## P3m1 CuScS2(11-20) on F-43m SiC(110)
r²SCAN+rVV10 with HSE06 band edges results
VBM of CuScS2 relative to SiC: 0.87 eV
CBM of CuScS2 relative to SiC: 0.50 eV